Calculated properties

the gas-phase dissociative electron attachment e⁻ + MgCp(SH) → MgCp + SH⁻ was studied in ωB97M-V//ωB97X-D3(BJ) (remark: not checked against measurements), where its 0 K thermochemical limit for the reaction equals 1.47 eV.
Within PBEsol, Si-doped monoclinic ZrO$_2$ (P21/c) with 3.12% of cation sites doped and uncompensated O vacancies on 1.56% of O sites (zero pressure, one Zr$_{31}$SiO$_{63}$ SQS) (remark: not checked against measurements) is found to have a mean static k value at fixed strain of 20.1, a mean high-frequency relative permittivity of 5.49, a smallest principal value of ε$_r$^S (static) of 16.7, an intermediate principal static dielectric constant (strain-clamped) of 20.7 and a highest principal component of the static clamped-strain permittivity of 23.0.
Ge-Ge bond cleavage by HF in the germanium cluster model Ge(GeH$_3$)$_2$F-GeH$_3$ in water (3 additional explicit water molecules, 1 M etchant, direct pathway without adduct formation) was studied in r2SCAN-D4/SMD//B3LYP-D4 (remark: this method missed its lab check; the change with temperature is unreliable; ωB97M-V's barriers for Ge and SiGe are far above those from measured etch rates), where its log₁₀(k$_{TST}$/s⁻¹) per bond (80 °C, [etchant] = 1 M) equals -9.3.
The hydrogen-nitrogen pair (H$_{i}$–N$_{O}$) in ferroelectric orthorhombic HfO$_2$ (ground-state configuration in each charge state) was studied in r2SCAN (remark: not checked against measurements), where its algebraically smallest eigenvalue of P$_{ij}$, the elastic dipole tensor, in the +2 charge state with E$_F$ at the valence-band edge (positive if the crystal expands) equals 4.8 eV, its elastic dipole tensor, middle principal component, q = +2, E$_F$ at VBM, positive if the defect expands the lattice equals 8.8 eV and its largest eigenvalue of the defect force-dipole tensor at charge +2, with the Fermi level at the valence band edge (positive when the defect expands the lattice) equals 15.0 eV.
The hydrogen-arsenic pair (H$_{i}$–As$_{Si}$) in alpha-quartz SiO$_2$ (total spin moment of 1 μB in the -1 charge state and 0 μB in the -2 charge state, with a metastable structure in the -2 charge state) was studied in HISS (remark: it has rearranged away from the named sites; one charge is never the lowest (negative U); the pair isn't bound at some charges; such values missed their lab check), where its spectral width of the emission at T = 0 K (h⁺ capture, initial q = -2) equals 0.55 eV.
(1-ethyl-1,4-cyclohexadiene)(ethylbenzene)ruthenium adsorbed on Cu2O(100) with 5.6 bridging OH per nm² (a model of copper's native oxide) (1.43 nm² cell) was studied in r2SCAN+rVV10 (remark: crowded by its periodic images), where its minimum H(molecule)–Cu(surface) distance equals 2.51 Å, its maximum Ru-C bond strain in the molecule on adsorption equals 4 % and its Bader charge of the adsorbate equals -0.01 e.
Within ωB97M-V without VV10//ωB97X-D3(BJ), gaseous RhOCl2 (name: dichlorooxorhodium) (remark: not checked against measurements) is found to have an isotropic static electronic polarizability of 10.4 Å3.
An O atom (in ClMoO2; bonded to Mo; accepting an H bond from O; one of 2 alike) of the adsorbed product of the step O-H* + MoO2Cl2 → O-MoO2Cl* + HCl on OH-terminated Si(111) (one OH per surface Si atom) (surface concentration Γ = 0.87 nm⁻²) was studied in r2SCAN ΔSCF on r2SCAN+rVV10 geometries (remark: not checked against measurements; an idealized termination; the product may have lower forms; less sure, as electrons probably drifted into a level that the hole pulls down), where its O 1s XPS chemical shift referenced to the O atom bonded to Mo in the free MoO$_2$Cl$_2$ molecule equals -3.01 eV and its screening term in ΔE$_B$(O 1s) relative to Mo-bound O in MoO$_2$Cl$_2$(g) equals -2.24 eV.
Within scalar-relativistic Hartree-Fock, the isolated neutral Ga–Sn diatomic system (lowest state found, head-on (180° c.m. scattering), c.m. energies) (remark: not checked against measurements) is found to have a closest-approach distance at 1 eV of 2.081 Å, a closest-approach distance at 3 eV of 1.937 Å, a closest-approach distance at 10 eV of 1.679 Å, a closest-approach distance at 30 eV of 1.401 Å, a closest-approach distance at 100 eV of 1.121 Å and a closest-approach distance at 300 eV of 0.889 Å.
Within PBEsol (partly with r2SCAN force constants) + T-matrix and Boltzmann transport, a scandium substitutional on carbon (ScC) in 4H-SiC (P6$_3$mc, hexagonal) (4H, C(h) site, q = +1, Sc off-site in an interstitial-vacancy-like geometry, no phonon-carrier scattering, n$_{def}$ = 1e20 cm⁻³, isotropic average) (remark: the same calculation in r2SCAN missed its lab check on dopants that give free carriers; the defect's scattering is probably a little low; from a small supercell, whose images affect the defect strongly) is found to have a loss of lattice thermal conductivity (LTC) at 300 K of 62 % and a Δ(1/κ) at 300 K of 3.8 m K/kW.
Re on Ir's site at the top of the slip by 1/6[11-2] on (111) in Ir (Fm-3m) was studied in r2SCAN, where its Bader charge on Re at the site closest to the fault plane equals 0.81 e, its nearest-neighbor distance of Re on the site nearest the fault plane equals 2.664 Å, its Bader charge of Re far from the fault equals 0.83 e, its Re nearest-neighbour distance far from the fault plane equals 2.698 Å and its relaxation volume at a bulk-like site far from the fault plane equals 0.3 Å3.
An O atom (bonded to 2 Hf at 1.93 to 2.15 Å and 1 Ta at 2.11 Å; 2.0 Å into the monoclinic HfO2(001) from the electrode's outer plane) in a stack of monoclinic HfO2(001) between TaN(001) electrodes was studied in LAK ΔSCF on r2SCAN geometries (remark: atoms' shifts narrowly missed their lab check; one small model of the interface; the stack has a lower, rebuilt form; the shift's zero is unsure by a few tenths of an eV), where its oxygen 1s binding energy minus its average over the monoclinic HfO$_2$(001) region 3 to 5.5 Å away from the metal equals -0.31 eV.